Computed values

formula  case  functional  remark  result
excess Zn atom dissolved in methylated organosilicate (SiCOH), one –CH3 per Si  defect charge 0, energetically preferred site of each cell, arithmetic mean over cells  r2SCAN  this method missed its lab check; the glass is a bond-switching model  nearest-neighbor distance of Zn 2.42 angstrom
silicon (100) surface (2×1) whose dimers each carry one hydrogen atom and one OH group, with all the groups on the same side of the row  C atom (in C3H9Si; bonded to 3 H and Si; one of 3 alike) of the adsorbed product of the step O-H* + SiMe3(NMe2) → O-SiMe3* + HNMe2, surface concentration Γ = 0.85 nm⁻²  r2SCAN ΔSCF on r2SCAN+rVV10 geometries  its lab check passed, but had no case like this; the product may have lower forms  carbon 1s ionisation energy referred to the adsorbate-free surface's vacuum level after calibration against a single measured line 288.60 eV